Simulation summary

Compound & Space group & System & Theory & Remark & Result \\
\hline
a-In–Ga–Zn–O with cation ratio In:Ga:Zn = 3:1:1 & - & In atom (with a share of the trapped electrons; neighbours O at 2.05, 2.06, 2.18 and 2.39 Å; nearest metal Ga at 2.66 Å; 1.82 Å from the defect) at an O vacancy holding one H (charge -1; as H on metal; the missing O was bonded to 3 In and 1 Ga; nearest metals Ga at 1.6 Å, In at 1.8 Å, In at 2.3 Å, In at 2.7 Å and In at 3.4 Å) & LAK on r2SCAN geometries & such values missed their lab check, which had only other elements; a learned potential made the glass; metals trap two of the electrons, and in HSE06 such forms are almost never as stable as charge +1 & ¹¹⁵In quadrupolar coupling constant C_Q -233 MHz; electric field gradient asymmetry parameter 0.80 \\
bare InP(110) & - & etch step *InF + F2(g) → *InF-F + F (on 1 P), where F is shared with In (F2 splitting its F-F bond; once the site has reacted with 1 F2), 1.47 nm² cell & ωB97M-V//r2SCAN+rVV10 & not checked against measurements & reaction energy from the separated reactants to the product -5.95 eV \\
H$_{3}$O⁺-promoted hydrolysis of the Si–O bond in the Sn silicate model cluster SiF$_{3}$-OSn(OH)$_{3}$ in water & - & plus 3 explicit H2O, etchant conc. 1 M, proceeding associatively & B3LYP-D4/C-PCM & this method missed its lab check; a structure keeps a stray imaginary mode; the metal has fewer neighbors than in many solids, so may react far more easily than its film; the metal may hold too few waters; forms with a further bridge, which can be much lower, were left out & Gibbs free energy rise ΔG (25 °C, between the two barrier-defining points of ωB97M-V) 44.2 kJ mol⁻¹ \\
reaction of Co(CH$_{2}$CHCH$_{2}$)(CO)$_{3}$ with Si$_{2}$Cl$_{6}$ to form Co(SiCl$_{3}$)(CO)$_{3}$ and SiCl$_{3}$CH$_{2}$CHCH$_{2}$ in the gas phase & - & - & transition-state theory with Eckart tunneling on ωB97M-V//ωB97X-D3(BJ) & not checked against measurements; part of the path wasn't followed, so the barrier may be higher & log10(k$_{∞}$/k$_{coll}$) at 100 °C -28.5; log10(k$_{∞}$/k$_{coll}$) at 200 °C -23.9; log10(k$_{∞}$/k$_{coll}$) at 300 °C -20.8; log10(k$_{∞}$/k$_{coll}$) at 400 °C -18.7 \\
c-BN & - & Mg$_{\mathrm{B}}$–C$_{\mathrm{B}}$ center, C1 geometry, q = -2 & PBEsol at r2SCAN's lattice & - & average distance between the defect C atom and 2 neighboring N atoms 1.426 angstrom \\
a single Hf adatom at a close-packed step of Mo(110) & - & - & transition-state theory on PBEsol with r2SCAN+rVV10's prefactor & the same calculation in r2SCAN+rVV10 missed its lab check on barriers & step-edge diffusion hop rate per path along the lower side of the step at 25 °C 3200 s⁻¹; step-edge diffusion hop rate per path along the lower side of the step at 100 °C 180000 s⁻¹; step-edge diffusion hop rate per path along the lower side of the step at 250 °C 1.9e+07 s⁻¹; step-edge diffusion hop rate per path along the lower side of the step at 400 °C 2.4e+08 s⁻¹ \\
formation of CH$_{3}$SiHClSi(CH$_{3}$)$_{2}$CH$_{3}$ from Si(CH$_{3}$)$_{4}$ and SiHCl via gas-phase insertion & - & - & ωB97M-V//ωB97X-D3(BJ) & - & Eckart tunnelling factor κ at 100 °C for the highest TS 1.1; Eckart tunnelling factor κ at 200 °C for the highest TS 1; Eckart tunnelling factor κ at 300 °C for the highest TS 1; Eckart tunnelling factor κ at 400 °C for the highest TS 1 \\
Ir(Me-amd)(CO)$_{2}$ + CH$_{3}$OH → Ir(CH$_{3}$O)(CO)$_{2}$ + HMe-amd (gas phase) & - & HMe-amd: N,N'-dimethylacetamidine, Me-amd: N,N'-dimethylacetamidinate & ωB97X-D3(BJ) & - & first reactant's reacting Ir–N bond length 2.08 angstrom; MBO of the reacting Ir–N bond in reactant 1 1.02; Hirshfeld partial charge on the Ir atom of the first reactant 0.06 e; H–O interatomic distance for the bond undergoing reaction in the second reactant 0.96 angstrom; Mayer bond order of the reacting H-O bond in the second reactant 0.98 \\
a-In–Ga–Zn–O with cation ratio In:Ga:Zn = 1:3:6 & - & O atom (bonded to 1 Ga and 3 Zn; 3.36 Å from the defect) at an O vacancy (charge +2; the missing O was bonded to 4 Zn; nearest metals Zn at 2.4 Å, Zn at 2.8 Å, Zn at 3.0 Å, Zn at 3.1 Å and Ga at 3.6 Å) & r²SCAN & such values missed their lab check; a learned potential made the glass; includes a lasting rearrangement of the glass & ¹⁷O quadrupolar coupling constant C_Q 2.97 MHz; electric field gradient asymmetry parameter 0.20 \\
Si–N bond-breaking reaction of Si(NH$_{2}$)(OH)$_{2}$-NHSiH$_{3}$ (a cluster representing silicon nitride) with HF and H$_{3}$PO$_{4}$ in water & - & associative route in 1 M pre-associated etchant with 3 extra explicit solvent waters & PBE0-D3(BJ)/SMD//B3LYP-D4 & this method missed its lab check & Gibbs free energy of the third intermediate (adduct) relative to the separated reactants at 25 °C -64.5 kJ mol⁻¹; Gibbs free energy of the fourth transition state (3 H transfers) relative to the separated reactants at 25 °C -18.1 kJ mol⁻¹; ΔG of adduct intermediate IM4 with respect to the separate reactants at 25 °C -16.3 kJ mol⁻¹; ΔG of TS5 (Si–O cleavage) vs. separated reactants at 25 °C -10.0 kJ mol⁻¹; ΔG for forming the fifth intermediate, an adduct, from the separate reactants at 25 °C -56.7 kJ mol⁻¹; ΔG of the product complex vs. separated reactants (25 °C) -85.8 kJ mol⁻¹ \\
AlN:Mg,Ge (25 and 25 cat%, respectively), layered hexagonal structure with the layers fixed flat & - & 0 GPa, Al$_{24}$Mg$_{12}$Ge$_{12}$N$_{48}$ quasirandom supercell, single configuration & HSE06 on r2SCAN+rVV10 geometries & not checked against measurements & energy relative to the wurtzite phase 269.2 meV per formula unit \\
amorphous gallium zinc oxide with an atomic Ga:Zn ratio of 1:5 & - & O atom (bonded to 1 Ga and 3 Zn; 3.51 Å from the defect) at an O vacancy holding two H (charge 0; as two H on metals; the missing O was bonded to 1 Ga and 3 Zn; nearest metals Ga at 1.6 Å, Zn at 2.1 Å, Zn at 2.2 Å, Zn at 3.0 Å and Zn at 3.5 Å) & HSE06 on r2SCAN geometries & such values missed their lab check; a learned potential made the glass; includes a lasting rearrangement of the glass & ¹⁷O quadrupolar coupling constant C_Q 2.29 MHz \\
beta-Ga$_{2}$O$_{3}$ & C2/m & Zn$_{\mathrm{Ga}}$–Al$_{\mathrm{Ga}}$ center, charge 0, spin 1/2, on the Ga site with 4 O at a mean 1.84 Å and the Ga site with 6 O at a mean 2.00 Å, about C1 symmetry, nucleus: O with 3 Ga at 1.86 to 2.00 Å, 2.45 Å from the atom with the most spin & r2SCAN on HSE06 geometries & in a test radical the isotropic part was over 25% off the all-electron value & isotropic hyperfine parameter a for ¹⁷O -46.0 MHz; anisotropic ¹⁷O hyperfine coupling constant b (A∥ = a + 2b) -34.9 MHz \\
Ti2CN & I41/amd & Bi migration by the vacancy mechanism, an ordered alloy, on Ti's site, paired with a vacancy of Ti & optB86b-vdW on r2SCAN geometries & not checked against measurements & E$_{b}$(solute–vacancy), with E$_{b}$ > 0 for attraction 0.39 eV \\
defect complex of N_O and H near the interface of amorphous Al$_{2}$O$_{3}$ on amorphous In$_{3}$GaZn$_{2}$O$_{8}$ & - & 6.9 angstroms inside the In$_{3}$GaZn$_{2}$O$_{8}$ (amorphous) from interface 1 & HSE06 & one site in one model; a metastable level; the glass itself may hold the carrier; includes a wider rearrangement of the stack; this method missed its lab check & (+4/+3) charge transition level above the a-In$_{3}$GaZn$_{2}$O$_{8}$ VBM 1.72 eV \\
a single Mg adatom at an A step (with a square microfacet) of Co(0001) & - & - & transition-state theory on r2SCAN+rVV10 with RPBE's prefactor & this method missed its lab check on barriers & hop frequency per pathway for crossing the descending step at 25 °C 3.4 s⁻¹; hop frequency per pathway for crossing the descending step at 100 °C 800 s⁻¹; hop frequency per pathway for crossing the descending step at 250 °C 400000 s⁻¹; hop frequency per pathway for crossing the descending step at 400 °C 1.3e+07 s⁻¹ \\